Calculated properties

compound	system	theory	remark	result
perovskite SrTiO₃ with 1 Bi and 1 Li both substituting for Sr per 8 formula units	minimum-energy configuration among those sampled, fully optimized, P4mm symmetry, a ≤ b ≤ c in pseudocubic notation	r²SCAN+rVV10	not checked against measurements	lattice constant a 3.881 Å; lattice constant b 3.881 Å; lattice constant c 3.957 Å; volume per formula unit 59.61 Å³; mean bond angle at the anions that join octahedra 167.9 degrees
layered hexagonal (held flat) AlN with B on 8.33% of the cation sites	clamped to the wurtzite phase's (0001) plane at +2% biaxial strain, one quasi-random Al44B4N48 cell	DFT-PBEsol	not checked against measurements	lattice constant a 3.131 Å; lattice constant c 4.432 Å
wurtzite GaN with Mg on 6.25% of the cation sites and compensating vacancies on 2.08% of the N sites	stress-free, one quasi-random Ga45Mg3N47 cell	DFT (LDA)	not checked against measurements	lattice constant a 3.172 Å; lattice constant c 5.153 Å
Pca2₁ HfO₂ with 6.25% Ce on the cation sites	(001) film, -3% biaxial strain, one Hf₃₀Ce₂O₆₄ SQS	r²SCAN+rVV10	not checked against measurements	lattice constant a 5.094 Å; lattice constant b 4.895 Å; lattice constant c 5.182 Å